{"formula": "BaGaBO₃F₂", "sg": "P6₃/m, no. 176", "xc": "PBEsol", "ΔE_f [eV per atom]": -2.8}
{"formula": "CoPt3Al4", "sg": "R3", "xc": "r2SCAN", "ΔE_f [eV per atom]": -0.9}
{"formula": "TiTaSi", "sg": "P4/nmm, no. 129", "xc": "SCAN", "ΔE_f [eV per atom]": -0.5}
{"formula": "Mn3Fe2", "sg": "P4/mmm", "xc": "LDA", "remark": "doubtful: it includes the strain energy of another functional's geometry", "ΔE_f [eV per atom]": 0.1}
{"formula": "titanium orthosilicate", "sg": "F4̄3m, no. 216", "xc": "LDA", "ΔE_f [eV per atom]": -3.1}
{"formula": "Pb2TiSnO6", "sg": "P4mm", "xc": "SCAN", "remark": "doubtful: it includes the strain energy of another functional's geometry", "ΔE_f [eV per atom]": -2.1}
{"formula": "Ta₄NbTiC₃", "sg": "P3m1, no. 156", "xc": "PBEsol", "ΔE_f [eV per atom]": -0.6}
{"formula": "Hf2CoP", "sg": "Amm2", "xc": "SevenNet-0 (machine-learned potential)", "ΔE_f [eV per atom]": -0.9}
{"formula": "MgCd₂Zn₂Se₅", "sg": "I4̄m2, no. 119", "xc": "vdW-DF3-opt2", "ΔE_f [eV per atom]": -0.7}
{"formula": "monoclinic indium niobate", "xc": "WC", "remark": "doubtful: it includes the strain energy of another functional's geometry", "ΔE_f [eV per atom]": -2.4}
{"formula": "Ge3Si6C", "sg": "Cm", "xc": "r2SCAN", "ΔE_f [eV per atom]": 0.2}
{"formula": "Ta₂PtTi₃", "sg": "R3̄m, no. 166", "xc": "PBEsol", "ΔE_f [eV per atom]": -0.3}
{"formula": "Ti₃Ga₂", "sg": "R3̄m, no. 166", "xc": "r2SCAN", "ΔE_f [eV per atom]": -0.4}
{"formula": "Ti3Se5S", "sg": "P31m", "xc": "HSE06+D3(BJ)", "ΔE_f [eV per atom]": -1.3}
{"formula": "ScZrSi₂Sb₂", "sg": "P4mm, no. 99", "xc": "r²SCAN+SOC", "ΔE_f [eV per atom]": -0.6}
{"formula": "CaPdAl6", "sg": "P4/mmm", "xc": "HSE06", "ΔE_f [eV per atom]": -0.4}